Calculated properties

When gaseous Fe(triaz)2 (triaz: 1,3-diisopropyltriazenido) is calculated with PBE0-D3(BJ), the Fe-N bond length (central atom to ligand) is 2.031 Å, the partial charge on the central Fe from IAO population analysis is 1.12 e and the Bader charge of the central Fe atom is 1.30 e.
We ran PBE0-D3(BJ) on gaseous Fe(nacnac)2 (nacnac: N,N'-dimethyl-2,4-pentanediiminato) (remark: a ground state's spin is unsure) and found that its Fe-N bond length (central atom to ligand) is 1.995 Å, its partial charge on the central Fe from IAO population analysis is 1.30 e and its Bader charge of the central Fe atom is 1.36 e.